According to r²SCAN, La2Sb on ZnS(001) has a specific interface energy γ_i of -2.00 J/m². At the r²SCAN level, a Mn₃Ta electrode on a-HfO₂ (remark: a learned potential made the glass; this method failed a lab check: effective work function on HfO₂) shows a WF_eff of 3.825 eV. According to r²SCAN+rVV10, PtGe₂(110) [Pnnm] deposited on CdCN₂(011̄2) [R3̄m] (remark: this method failed a lab check: work of separation) has a work of separation of 0.48 J/m². According to r²SCAN with HSE06 band edges, a film of HfSi₂ on Si(111), with segregated F (remark: this method failed its lab check) has a Schottky barrier height for electrons of 0.51 eV and a Schottky barrier height for holes of 0.61 eV. At the r²SCAN level, a film of RuB₂ on Ga₂AsSb(001) shows a specific interface energy γ_i of 1.33 J/m². At the r²SCAN+rVV10 level, epitaxial SrTiO3 on Ge(001), with 4 added O atoms (remark: not checked against measurements) shows a film ε_∞,zz (z along the surface normal) of 5.45. At the HSE06 + spin-orbit coupling level, Mg0.125Zn0.875O/Mg0.25Zn0.75O on ZnO(0001) (remark: this method failed a lab check: barrier for holes) shows a valence band step from Mg₀.₂₅Zn₀.₇₅O to Mg₀.₁₂₅Zn₀.₈₇₅O of 0.115 eV. According to r²SCAN+rVV10 with HSE06 band edges, the NbSe₂–ML TiS₃ interface (remark: this method failed a lab check: a barrier's change between two contacts, against spectra) has a Schottky barrier height for electrons of 0.88 eV and a Schottky barrier height for holes of 0.236 eV. According to HSE, interstitial F at the TiN(001)/Si(001) interface (incorporated dose: 1.35x10^14 at/cm2) (remark: an idealized interface; the same calculation in r2SCAN failed its lab check) has a Φ_Bn of 0.72 eV and a Schottky barrier height to p-type material, φ_Bp of 0.43 eV. According to r²SCAN+rVV10, P6/mmm NbB2(10-11) on P-4m2 CdZnTe2(100) [zincblende (110)] has a shortest nearest-neighbor distance across the interface of 2.34 angstrom and a dipole-induced potential shift at the interface of -0.02 eV. At the HSE06 + spin-orbit coupling level, Hg0.0625Cd0.9375Te/Cd0.625Mg0.375Te on CdTe(001) shows a conduction band step from Hg₀.₀₆₂₅Cd₀.₉₃₇₅Te to Cd₀.₆₂₅Mg₀.₃₇₅Te of 0.435 eV, a valence band step from Cd₀.₆₂₅Mg₀.₃₇₅Te to Hg₀.₀₆₂₅Cd₀.₉₃₇₅Te of 0.262 eV, a computed band gap E_g of Hg₀.₀₆₂₅Cd₀.₉₃₇₅Te of 1.134 eV and a computed band gap E_g of Cd₀.₆₂₅Mg₀.₃₇₅Te of 1.831 eV. According to r²SCAN+rVV10 with HSE06 band edges, the NbSe₂–ML MoSi₂N₄ interface (remark: this method failed a lab check: a barrier's change between two contacts, against spectra) has a Schottky barrier height for electrons of 1.92 eV and a Schottky barrier height for holes of 0.457 eV. At the r²SCAN+rVV10 level, I4/mmm In(001) on F-43m YPtSb(100) (remark: this method failed a lab check: work of separation) shows a work of separation of 1.49 J/m². According to r²SCAN+rVV10, Si₂CN₄(100) [Aea2] deposited on Fe(110) [Im3̄m] (remark: an idealized interface; this method failed its lab check) has a clamped-ion interfacial 1/C of -4.0 m²/F and a frozen-ion interfacial contribution to the equivalent oxide thickness of -1.4 angstrom. According to r²SCAN with hybrid band edges, amorphous Ga0.8Mg0.2O1.4 on GaN (remark: a learned potential made the glass) has a valence-band offset ΔE_v (hole barrier) of 1.257 eV. In experiments on WSi2 on GaAs, the Schottky barrier for electrons is 0.7 eV (sputtered WSi2 under Ti-Pt-Au, ideality 1.4). According to r²SCAN with HSE06 band edges, a film of WSi₂ on GaAs(110) (remark: this method failed a lab check: a barrier's change between two contacts on one III–V crystal; this method failed a lab check: a barrier's change between two nitrides or other such compounds on Si or Ge) has a Schottky barrier height for electrons of 0.59 eV and a Schottky barrier height for holes of 0.63 eV. According to r²SCAN with HSE06 band edges, a film of Pt₃Sn on ZnTe(001) (remark: this method failed its lab check) has a Schottky barrier height for electrons of 1.09 eV and a Schottky barrier height for holes of 0.87 eV. At the r²SCAN+rVV10 with HSE06 band edges level, 1L-SnSe₂/1L-CdI₂ shows a conduction band step from CdI₂ to SnSe₂ of -1.486 eV. At the r²SCAN+rVV10 level, Be(0001) on Ti-terminated TiB₂(0001) shows a work of separation of 4.56 J/m², an adhesion energy W_ad (capped at twice the metal's surface energy) of 3.99 J/m², a contact angle (CA) of 0 degrees and an interface spacing of 2.07 angstrom. At the r²SCAN+rVV10 level, BaAg₂(011) [Imma] deposited on TiAl(101) [P4/mmm] shows a work of separation of 1.73 J/m², a shortest nearest-neighbor distance across the interface of 2.71 angstrom and a CPD of -2.09 eV. At the r²SCAN+rVV10 with HSE06 band edges level, a Zn₂SnO₄(010) [Imma] [spinel (110)]/GaSb(110) [F4̄3m] junction shows a valence band step from GaSb to Zn₂SnO₄ of -2.92 eV and a conduction band step from GaSb to Zn₂SnO₄ of -0.71 eV. According to r²SCAN, amorphous Y0.8Mg0.2O1.4 on GaN (remark: a learned potential made the glass) has a mass density of the insulator of 4.769 g/cm³ and an ε_∞ of the gate dielectric of 3.716. At the r²SCAN+rVV10 level, Pm-3m NiAl(110) on I4/m Hf5Te4(110) shows a work of separation of 1.38 J/m², a shortest nearest-neighbor distance across the interface of 2.67 angstrom and a CPD of 1.39 eV. According to r²SCAN+rVV10, Ti₂AlN(0001) [P6₃/mmc] deposited on YGa₂(101̄1) [P6/mmm] has a work of separation of 3.32 J/m², a shortest nearest-neighbor distance across the interface of 2.55 angstrom and a CPD of 0.70 eV. According to r²SCAN, a film of YSb on InP(110) has a specific interface energy γ_i of -0.41 J/m². At the r²SCAN+rVV10 level, P-3m1 Sb2Te(0001) on P42/mnm FeGa3(111) shows a shortest nearest-neighbor distance across the interface of 2.47 angstrom and a dipole-induced potential shift at the interface of 0.60 eV. At the r²SCAN+rVV10 level, Zr(0001) on PbWO₄(101) (remark: the interface didn't stay intact) shows an interface spacing of 0.82 angstrom. At the r²SCAN+rVV10 with HSE06 band edges level, 1L-GaSe/1L-HfSSe shows a conduction band step from HfSSe to GaSe of 1.414 eV. At the r²SCAN level, a film of ErSi on Si(100), with segregated Ti shows a specific interface energy γ_i of 0.78 J/m². According to r²SCAN with HSE06 band edges, a Pd₃Sr electrode on a-HfO₂ (remark: a learned potential made the glass; doubtful) has a Schottky barrier height for holes of 3.809 eV. At the r²SCAN level, a largely disordered AlZr electrode on a-Al₂O₃ (remark: a learned potential made the glass) shows a vacuum work function of the separated metal slab of 3.615 eV and a rigid work of separation of 2.987 J/m². According to r²SCAN, a film of Au₅Sn on InGaP₂(001) has a specific interface energy γ_i of 0.28 J/m².